Simulation summary

MACE-MPA-0 (machine-learned potential) predicts that LiVO2 (#141) (uniaxially strained by -2.4% along [110]) has an energy relative to the unstrained cell of 1.033 meV/atom and a uniaxial stress, positive in tension of -1.470 GPa. SevenNet-0 (machine-learned potential) gives Co4NiAl5 (P4/m) (-3.6% biaxial strain in the (001) plane) an energy relative to the unstrained cell of 16.50 meV/atom and a mean in-plane stress, positive in tension of -6.184 GPa. rigid-ion Morse (force field) gives Sn2GeSiO8 (Cmmm) (-2% uniaxial strain along [010]) an energy relative to the unstrained cell of 6.486 meV/atom and a uniaxial stress, positive in tension of -10.36 GPa. SevenNet-0 (machine-learned potential) predicts that InGaSb2 (#21) (strained +4.5% in shear between [010] and [100]) has an energy relative to the unstrained cell of 0.129 meV/atom and a shear stress of 0.043 GPa.